Within r2SCAN+rVV10//rev-vdW-DF2, the dissociation of adsorbed HCN into adsorbed CH and N on Si/Ti-terminated C54 TiSi2(131) (a < b < c setting) (remark: the same calculation in rev-vdW-DF2 missed its lab check) is found to have an energy of the activated complex relative to the reactant in the gas phase of -1.65 eV.
Within RPBE//rev-vdW-DF2, the decomposition of chemisorbed or physisorbed AlH3 to surface-bound AlH2 and H on Al/Ir-terminated IrAl(110) is found to have an energy of the activated complex relative to the reactant in the gas phase of -3.14 eV.
the reaction Mo(CH2CHCH2)Cp(CO)2* → Mo(CH2CHCH2)Cp(CO)* + CO* on Mo(110) precovered with 2.9 CH2CHCH2 per nm² (1.75 nm² cell) was studied in RPBE//rev-vdW-DF2 (remark: the layer rearranges into a higher form than its reference, and a lower one may exist; the search may have missed a lower arrangement of the layer; only an estimate, as no saddle converged), where its energy of the activated complex relative to the reactant in the gas phase equals 1.48 eV and its transition-state energy relative to that on the clean surface, both referenced to the gas phase equals 3.41 eV.
Within optB88-vdW//rev-vdW-DF2, O2* → 2 O* on O-precovered Ru(0001) (11.8 O/nm²) (1.02 nm² cell) (remark: the same calculation in rev-vdW-DF2 missed its lab check on clean surfaces' barriers; any barrier to entering the layer is left out) is found to have an energy of the activated complex relative to the reactant in the gas phase of -0.93 eV.
the reaction N2H4* → NH2NH* + H* on Ir(111) precovered with 1.9 (MeCp) per nm² (1.61 nm² cell) was studied in r2SCAN+rVV10//rev-vdW-DF2 (remark: the same calculation in rev-vdW-DF2 missed its lab check on clean surfaces' barriers; any barrier to entering the layer is left out), where its energy of the activated complex relative to the reactant in the gas phase equals -0.70 eV.
Within optB88-vdW//rev-vdW-DF2, the reaction Rh(acac)(cod)* → Rh(cyclo[CH2CH2CHCHCH2CHCHCH])(acac)* + H* on Rh(111) precovered with 3.8 NH per nm² (1.57 nm² cell, acac: acetylacetonate, cod: 1,5-cyclooctadiene) (remark: the same calculation in rev-vdW-DF2 missed its lab check on clean surfaces' barriers; any barrier to entering the layer is left out) is found to have an energy of the activated complex relative to the reactant in the gas phase of -0.96 eV.
Within r2SCAN+rVV10//rev-vdW-DF2, the reaction Al(C2H5)3* → Al(C2H5)2* + C2H5* on Al-terminated θ-CuAl2(001) precovered with 1.1 dmap per nm² (1.83 nm² cell, dmap: 1-dimethylamino-2-propoxide) (remark: the same calculation in rev-vdW-DF2 missed its lab check on clean surfaces' barriers; the saddle has no imaginary mode on a rigid slab; the saddle is mainly another motion than the bond's breaking) is found to have an energy of the activated complex relative to the reactant in the gas phase of -1.14 eV.
Within RPBE//rev-vdW-DF2, the reaction Rh(C2H4)2(Cp)* → Rh(cyclo[CCHCHCHCH])(C2H4)2* + H* on Si-terminated MnP-type RhSi(011) (axes b < a < c) is found to have an energy of the activated complex relative to the reactant in the gas phase of 1.02 eV.
Within optB88-vdW//rev-vdW-DF2, the reaction AlCl* → Al* + Cl* on Al/Ni-terminated NiAl(110) precovered with 10.7 O per nm² (0.94 nm² cell) (remark: the same calculation in rev-vdW-DF2 missed its lab check on clean surfaces' barriers; the surface itself rearranges; any barrier to entering the layer is left out; only an estimate, as no saddle converged; the top lies below the separated reactants or products) is found to have an energy of the activated complex relative to the reactant in the gas phase of -2.73 eV.
Within r2SCAN+rVV10//rev-vdW-DF2, the dissociation of SiCl3OC(CH3)(CHC(CH3)(O))* into acac* and SiCl3* on Si-terminated NiSi2(111) (acac: acetylacetonate) (remark: the same calculation in rev-vdW-DF2 missed its lab check; only an estimate, as no saddle converged) is found to have an energy of the activated complex relative to the reactant in the gas phase of -0.47 eV.
the elementary step CH3CH(CH3)CH3* + * → CH3C(CH3)CH3* + H* on RuAl(100) with Al termination was studied in RPBE//rev-vdW-DF2, where its energy of the activated complex relative to the reactant in the gas phase equals 2.11 eV.
the reaction HF* → F* + H* on Si-terminated tetragonal MoSi2(112) precovered with 14.5 F per nm² (1.24 nm² cell) was studied in r2SCAN+rVV10//rev-vdW-DF2 (remark: the same calculation in rev-vdW-DF2 missed its lab check on clean surfaces' barriers; the layer has a lower arrangement that the search missed; the surface itself rearranges; the layer rearranges into a higher form than its reference, and a lower one may exist; may include a further rebuilding of the surface), where its energy of the activated complex relative to the reactant in the gas phase equals 0.53 eV and its transition-state energy relative to that on the clean surface, both referenced to the gas phase equals 0.50 eV.